Crystal & Space group & System & Method & Remark & Surface energy γ [J m⁻²] \\
\hline
In3Ga2P4Sb & Cm, no. 8 & (010) facet, 6.2 Å thick film & TM & doubtful: it includes the strain energy of another functional's geometry & 0.72 \\